First-principles data

A15 Nb3Pt (space group Pm-3n) by vdW-DF-cx → density of electronic states g(E) within roughly 0.4 eV on either side of the Fermi level 1.096 states/eV per atom
HfZnIn2 (space group No. 12) by SOGGA → density of electronic states g(E) within roughly 0.4 eV on either side of the Fermi level 0.317 states/eV per atom
Ru2Pd4NiPtGe4 (space group No. 121) by LDA → density of electronic states g(E) within roughly 0.4 eV on either side of the Fermi level 0.744 states/eV per atom
Ta3Pb (space group No. 65) by r²SCAN (remark: doubtful) → density of electronic states g(E) within roughly 0.4 eV on either side of the Fermi level 0.681 states/eV per atom, Γ-point frequency of the computational cell's topmost phonon branch 185.5 1/cm
La3Y3Zn3AlIn2 (space group No. 44) by HSE06 → density of electronic states g(E) within roughly 0.4 eV on either side of the Fermi level 0.568 states/eV per atom
Ga3NSb2 (space group No. 22) by HSE06 → density of electronic states g(E) within roughly 0.4 eV on either side of the Fermi level 0.132 states/eV per atom
TiNb2Ni2Ru (space group I4/mmm) by optB86b-vdW → density of electronic states g(E) within roughly 0.4 eV on either side of the Fermi level 0.849 states/eV per atom
TaPtS3Se (space group Pm) by SCAN+rVV10 → density of electronic states g(E) within roughly 0.4 eV on either side of the Fermi level 0.317 states/eV per atom
SrCaLa2Pd4As4 (space group C2/m) by BEEF-vdW → density of electronic states g(E) within roughly 0.4 eV on either side of the Fermi level 0.397 states/eV per atom, ΔH_mix relative to SrLaPd2As2 (P-3m1) and CaLaPd2As2 (P-3m1) 4.215 meV/atom
C11b TaNi2 by SOGGA → density of electronic states g(E) within roughly 0.4 eV on either side of the Fermi level 0.489 states/eV per atom
Pd10ZnHg (space group No. 12) by PBEsol → density of electronic states g(E) within roughly 0.4 eV on either side of the Fermi level 1.166 states/eV per atom, VRH shear modulus G 52.70 GPa, modulus of elasticity (Hill average) 144.6 GPa, Γ-point frequency of the computational cell's topmost phonon branch 224.2 1/cm, ΔH_mix relative to Pd5Zn (C2/m) and Pd5Hg (C2/m) 0.026 meV/atom, Poisson's ratio (Hill) 0.372
TiNbWAl (space group No. 119) by PBEsol → density of electronic states g(E) within roughly 0.4 eV on either side of the Fermi level 0.639 states/eV per atom
AlSi5Mo2Ru4 (space group No. 139) by r²SCAN → density of electronic states g(E) within roughly 0.4 eV on either side of the Fermi level 0.502 states/eV per atom
WTlOBr4 (space group C2/m) by HISS → density of electronic states g(E) within roughly 0.4 eV on either side of the Fermi level 0.334 states/eV per atom
Y2PTe (space group No. 12) by optB88-vdW → density of electronic states g(E) within roughly 0.4 eV on either side of the Fermi level 0.368 states/eV per atom
LuScIn4S8 (space group C2/m) by r²SCAN → density of electronic states g(E) within roughly 0.4 eV on either side of the Fermi level 0.380 states/eV per atom, Γ-point frequency of the computational cell's topmost phonon branch 297.6 1/cm, ΔH_mix relative to ScIn2S4 (Imma) and LuIn2S4 (Imma) 1.601 meV/atom